Compound; System; Theory; Remark; Result
model SiOCH: methylated a-SiO₂, 2.8 Si-CH₃ nm⁻², 1.4 OH nm⁻²; reaction OH* + imidazole → N2C3H3* + H2O, 1.45 nm² cell, gas at 10 Pa; transition-state theory on ωB97M-V//r2SCAN+rVV10; "r2SCAN+rVV10 missed its lab check on sticking probabilities; one patch of a glass that a learned potential made; the slab may have a lower form"; "Arrhenius parameter Ea for the rate constant from the adsorbed state at 250 °C 2.34 eV; log k (base 10, k in s⁻¹) for the surface reaction from the adsorbed state at 250 °C -9.7; log10 of the rate constant of the reverse reaction in s⁻¹ at 250 °C -2.1; log10 of the reactive sticking coefficient at 250 °C -17.9"
a-Si₃N₄ slab terminated by NH₂ (4.3 nm⁻²) and NH (4.3 nm⁻²); reaction AlH3(NMe3) → AlH3* + NMe3 (AlH3(NMe3) = trihydrido(trimethylamine)aluminium), 1.16 nm² cell, gas at 10 Pa; transition-state theory on r2SCAN+rVV10; "this method missed its lab check on sticking probabilities; its edge-sharing tetrahedra may be unusually reactive; one patch of a glass that a learned potential made; the saddle may be that of another motion; the slab has a lower form"; "Arrhenius parameter Ea for the rate constant from the adsorbed state at 250 °C 0.41 eV; log10(A / s⁻¹) for the reaction from the adsorbed state at 250 °C 13.8; log k (base 10, k in s⁻¹) for the surface reaction from the adsorbed state at 250 °C 9.8; log10 of the rate constant of the reverse reaction in s⁻¹ at 250 °C 10.4; log10 of the reactive sticking coefficient at 250 °C 0.0"
amorphous Al₂O₃ surface bearing 7.2 OH groups per nm²; reaction Mo(C6H6)2 → Mo(C6H6)* + C6H6, 1.11 nm² cell, gas at 10 Pa; transition-state theory on optB88-vdW//r2SCAN+rVV10; "r2SCAN+rVV10 missed its lab check on sticking probabilities; a higher saddle may lie on the way; a lower path may exist; an upper limit; one patch of a glass that a learned potential made; the slab has a lower form"; "Arrhenius parameter Ea for the rate constant from the adsorbed state at 250 °C 1.60 eV; log k (base 10, k in s⁻¹) for the surface reaction from the adsorbed state at 250 °C -1.9"
amorphous HfO₂ surface bearing 6.7 OH groups per nm²; "reaction O-H* + HfCp(OMe)3 → O-Hf(C5H5)(OMe)2* + MeOH (HfCp(OMe)3 = (cyclopentadienyl)trimethoxohafnium) at a full inhibitor layer of bis(dimethylamino)dimethylsilane (bound by SiMe2(NMe2)2 + H* → SiC4H12N* + C2H7N; 1.7 per nm²), less one molecule per cell,, 1.19 nm² cell, gas at 10 Pa"; transition-state theory on rev-vdW-DF2//r2SCAN+rVV10; "not checked against measurements; one patch of a glass that a learned potential made; with estimated vibrations"; "Arrhenius parameter Ea for the rate constant from the adsorbed state at 250 °C 0.42 eV; log k (base 10, k in s⁻¹) for the surface reaction from the adsorbed state at 250 °C 9.0; log10 of the rate constant of the reverse reaction in s⁻¹ at 250 °C 13.0; log10 of the reactive sticking coefficient at 250 °C -0.8"